aqueous-phase Ge–Si bond scission by HF + H3O⁺ in the SiGe model cluster Ge(SiH3)2(OH)-SiH3, 3 extra explicit H2O, [preassociated etchant] = 1 M, direct route, no adduct | PBE0-D3(BJ)/SMD//B3LYP-D4 (remark: this method missed its lab check; the change with temperature is unreliable; ωB97M-V's barriers for Ge and SiGe are far above those from measured etch rates) | log10 of the Eyring rate per bond in s⁻¹ (80 °C, 1 mol/L of preassociated etchant): -12.8
aqueous cleavage of the Si-B bond of SiF3-BH3⁻ (a cluster model of boron-doped silicon) by water, associative reaction in pure water with 3 more waters included explicitly | PBE0-D3(BJ)/SMD//B3LYP-D4 (remark: this method missed its lab check; the change with temperature is unreliable) | log10 of the Eyring rate per bond in s⁻¹ (80 °C, in pure water): -8.5 | log10 of the Eyring rate per bond in s⁻¹ (160 °C, in pure water): -6.1
the aqueous cleavage of the Ge-Si bond of GeH(SiH3)2-SiH3 (a cluster model of SiGe) by F⁻ with NH4⁺, 3 further explicit waters, etchant at 1 mol/L, its parts already together, direct path with no adduct | PBE0-D3(BJ)/SMD//B3LYP-D4 (remark: this method missed its lab check; the change with temperature is unreliable; ωB97M-V's barriers for Ge and SiGe are far above those from measured etch rates) | log10 of the Eyring rate per bond in s⁻¹ (80 °C, 1 mol/L of preassociated etchant): -15.5
the aqueous cleavage of the Al-N bond of AlF2(H2O)-NHAl(OH)2(H2O) (a cluster model of AlN) by HCl, 3 further explicit waters, etchant at 1 mol/L, its parts already together, a path on which the metal first binds the new group | PBE0-D3(BJ)/SMD//B3LYP-D4 (remark: this method missed its lab check; the change with temperature is unreliable; the metal has fewer neighbors than in many solids, so may react far more easily than its film; the metal may hold too few waters; ωB97M-V's barriers on metals are below measured ones; forms with a further bridge, which can be much lower, were left out) | log10 of the Eyring rate per bond in s⁻¹ (80 °C, 1 mol/L of preassociated etchant): 3.5
the aqueous cleavage of the Si-O bond of Si(OH)F2-OSi(OH)3 (a cluster model of SiO2) by water (helped by NH3), 3 further explicit waters, etchant at 1 mol/L, associative path | ωB97M-V/C-PCM//B3LYP-D4 (remark: this method missed its lab check; the change with temperature is unreliable) | log10 of the Eyring rate per bond in s⁻¹ (80 °C, 1 mol/L of etchant): 4.8
aqueous oxidation of the Si-H bond of Si(CH3)3-H (a cluster model of hydrogen-rich SiC or SiCO) by HO2⁻, with 3 extra water molecules treated explicitly, 1 mol L⁻¹ etchant, oxidation via a multistep mechanism | DLPNO-CCSD(T)/CBS//B3LYP-D4 plus ωB97M-V/SMD solvation (remark: this method missed its lab check; the change with temperature is unreliable) | log10 of the Eyring rate per bond in s⁻¹ (80 °C, 1 mol/L of etchant): -4.5
aqueous HF + H3O⁺ attack breaking the Si-O bond of Si(C6H5)(OH)2-OSiH3 (cluster model of a low-k dielectric film or a silane monolayer), 3 additional explicit water molecules, 1 M preassociated etchant, associative pathway | LC-ωPBE-D3(BJ)/SMD//B3LYP-D4 (remark: this method missed its lab check; the change with temperature is unreliable) | log10 of the Eyring rate per bond in s⁻¹ (80 °C, 1 mol/L of preassociated etchant): 3.2
OH⁻(aq) cleavage of the Si-O linkage in SiF3-OAl(OH)3⁻, a cluster representing Al silicate, 1 M etchant, 3 more waters treated explicitly, associative channel | ωB97M-V/C-PCM//B3LYP-D4 (remark: this method missed its lab check; the change with temperature is unreliable; continuum solvation is poor at so high a charge; the metal has fewer neighbors than in many solids, so may react far more easily than its film; the metal may hold too few waters; forms with a further bridge, which can be much lower, were left out) | log10 of the Eyring rate per bond in s⁻¹ (80 °C, 1 mol/L of etchant): 2.9
aqueous-phase Si–O bond scission by H3PO4 + H3O⁺ in the SiO2 model cluster Si(OSiH3)(OH)2-OH, 3 additional explicit water molecules, 1 M preassociated etchant, associative pathway | PBE0-D3(BJ)/SMD//B3LYP-D4 (remark: this method missed its lab check; the change with temperature is unreliable) | log10 of the Eyring rate per bond in s⁻¹ (80 °C, 1 mol/L of preassociated etchant): 1.1 | log10 of the Eyring rate per bond in s⁻¹ (160 °C, 1 mol/L of preassociated etchant): 1.3
aqueous reaction of HF with B(OH)2-OSi(OH)3 (a model cluster for borosilicate glass) that breaks the B–O bond, 1 M etchant, 2 more waters treated explicitly, associative channel | LC-ωPBE-D3(BJ)/SMD//B3LYP-D4 (remark: this method missed its lab check; the change with temperature is unreliable) | log10 of the Eyring rate per bond in s⁻¹ (80 °C, 1 mol/L of etchant): 1.9
OH⁻ attack on Si(SiH3)3-H (a cluster representing silicon) with Si–H cleavage in water, 1 M etchant, 2 more waters treated explicitly, associative channel | ωB97M-V/C-PCM//B3LYP-D4 (remark: this method missed its lab check; the change with temperature is unreliable) | log10 of the Eyring rate per bond in s⁻¹ (80 °C, 1 mol/L of etchant): 3.1
Si cluster model Si(SiH3)F2-H undergoing Si-H oxidation by aqueous ClO⁻, with 3 extra water molecules treated explicitly, 1 mol L⁻¹ etchant, oxidation via a multistep mechanism | DLPNO-CCSD(T)/CBS//B3LYP-D4 plus ωB97M-V/SMD solvation (remark: this method missed its lab check; the change with temperature is unreliable; only the oxidant's O transfer was searched, and its Cl transfer may be much faster) | log10 of the Eyring rate per bond in s⁻¹ (80 °C, 1 mol/L of etchant): 5.2
reaction of SiF3-OPO(OH)2 (phosphosilicate glass model cluster) with H3PO4 in water to break the Si–O bond, 1 M etchant, 3 more waters treated explicitly, associative channel | LC-ωPBE-D3(BJ)/SMD//B3LYP-D4 (remark: this method missed its lab check; the change with temperature is unreliable) | log10 of the Eyring rate per bond in s⁻¹ (80 °C, 1 mol/L of etchant): 5.6 | log10 of the Eyring rate per bond in s⁻¹ (160 °C, 1 mol/L of etchant): 6.9
aqueous reaction Si(NHSiH3)3-NH2 + H3PO4 + H3O⁺ (Si–N cleavage, silicon nitride cluster model), 3 additional explicit water molecules, 1 M preassociated etchant, associative pathway | r²SCAN-D4/SMD//B3LYP-D4 (remark: this method missed its lab check; the change with temperature is unreliable; ωB97M-V's Si-N barriers are far below those from measured etch rates) | log10 of the Eyring rate per bond in s⁻¹ (160 °C, 1 mol/L of preassociated etchant): 9.4
splitting of Zr(OH)2F-OZr(OH)3 (ZrO2 model cluster) at the Zr–O bond by H2O2 (its O–O bond remaining unbroken) under aqueous conditions, 3 additional explicit water molecules, 1 M etchant, pathway in which the metal first binds the incoming group | PBE0-D3(BJ)/SMD//B3LYP-D4 (remark: this method missed its lab check; the change with temperature is unreliable; the metal has fewer neighbors than in many solids, so may react far more easily than its film; the metal may hold too few waters; ωB97M-V's barriers on metals are below measured ones; forms with a further bridge, which can be much lower, were left out) | log10 of the Eyring rate per bond in s⁻¹ (80 °C, 1 mol/L of etchant): 5.7
the aqueous cleavage of the Si-Br bond of Si(SiH3)3-Br (a cluster model of silicon after a halogen's etch) by OH⁻, 4 further explicit waters, etchant at 1 mol/L, direct path with no adduct | LC-ωPBE-D3(BJ)/SMD//B3LYP-D4 (remark: this method missed its lab check; the change with temperature is unreliable; rough, as its top isn't a saddle) | log10 of the Eyring rate per bond in s⁻¹ (80 °C, 1 mol/L of etchant): 6.4
aqueous cleavage of the Si-O bond of Si(OH)3-OSO2OH (a cluster model of SiO2 in sulfuric acid) by water (helped by NH3), 1 M etchant, 3 more waters treated explicitly, associative channel | LC-ωPBE-D3(BJ)/SMD//B3LYP-D4 (remark: this method missed its lab check; the change with temperature is unreliable) | log10 of the Eyring rate per bond in s⁻¹ (80 °C, 1 mol/L of etchant): 7.9
aqueous-phase Mo–O bond scission by HF + H3O⁺ in the MoO3 model cluster MoO2(OH)-OMoO2OH, 3 more waters included explicitly, 1 mol dm⁻³ etchant with its components already associated, metal first takes up the new ligand | r²SCAN-D4/SMD//B3LYP-D4 (remark: this method missed its lab check; the change with temperature is unreliable; rough, as its top isn't a saddle; the metal has fewer neighbors than in many solids, so may react far more easily than its film; the metal may hold too few waters; ωB97M-V's barriers on metals are below measured ones; forms with a further bridge, which can be much lower, were left out) | log10 of the Eyring rate per bond in s⁻¹ (80 °C, 1 mol/L of preassociated etchant): 7.3
acid hydrolysis of the Si–O bond in the SiO2 cluster model Si(OSiH3)(OH)2-OSiH3 by aqueous H3O⁺, 1 M etchant, 6 more waters treated explicitly, associative channel | PBE0-D3(BJ)/SMD//B3LYP-D4 (remark: this method missed its lab check; the change with temperature is unreliable; probably too high, as the hydronium must stay beside the bond) | log10 of the Eyring rate per bond in s⁻¹ (80 °C, 1 mol/L of etchant): -1.0 | log10 of the Eyring rate per bond in s⁻¹ (160 °C, 1 mol/L of etchant): -0.5
the aqueous cleavage of the Si-H bond of SiH(CH3)2-H (a cluster model of hydrogen-rich SiC or SiCO) by water, 3 further explicit waters, in pure water, direct path with no adduct | DLPNO-CCSD(T)/CBS//B3LYP-D4 plus ωB97M-V/SMD solvation (remark: this method missed its lab check; the change with temperature is unreliable) | log10 of the Eyring rate per bond in s⁻¹ (80 °C, in pure water): -12.8 | log10 of the Eyring rate per bond in s⁻¹ (160 °C, in pure water): -9.6
aqueous Si-Si bond cleavage of SiH(OH)-Si by water with H3PO4 assisting, ten-atom silicon cage capped with H, edge site, as on the (100) face (cluster model), 1 M etchant, 3 more waters treated explicitly, associative channel | ωB97M-V/C-PCM//B3LYP-D4 (remark: this method missed its lab check; the change with temperature is unreliable) | log10 of the Eyring rate per bond in s⁻¹ (80 °C, 1 mol/L of etchant): -4.6 | log10 of the Eyring rate per bond in s⁻¹ (160 °C, 1 mol/L of etchant): -3.5
the aqueous cleavage of the Si-N bond of Si(NH2)(OH)2-NH2 (a cluster model of silicon nitride) by H2PO4⁻, 3 further explicit waters, etchant at 1 mol/L, associative path | ωB97M-V/C-PCM//B3LYP-D4 (remark: this method missed its lab check; the change with temperature is unreliable; ωB97M-V's Si-N barriers are far below those from measured etch rates) | log10 of the Eyring rate per bond in s⁻¹ (80 °C, 1 mol/L of etchant): 5.4 | log10 of the Eyring rate per bond in s⁻¹ (160 °C, 1 mol/L of etchant): 4.8
the aqueous cleavage of the Si-Si bond of SiF3-SiH2BH3⁻ (a cluster model of boron-doped silicon) by OH⁻, 3 further explicit waters, etchant at 1 mol/L, associative path | DLPNO-CCSD(T)/CBS//B3LYP-D4 plus ωB97M-V/SMD solvation (remark: this method missed its lab check; the change with temperature is unreliable; continuum solvation is poor at so high a charge) | log10 of the Eyring rate per bond in s⁻¹ (80 °C, 1 mol/L of etchant): -5.3
aqueous oxidation of the Si-Si bond of SiH(NH2)2-SiH3 (a cluster model of silicon-rich nitride) by H2O2, with 3 extra water molecules treated explicitly, 1 mol L⁻¹ etchant, oxidation via a multistep mechanism | PBE0-D3(BJ)/SMD//B3LYP-D4 (remark: this method missed its lab check; the change with temperature is unreliable; rough, as its top isn't a saddle) | log10 of the Eyring rate per bond in s⁻¹ (80 °C, 1 mol/L of etchant): 3.4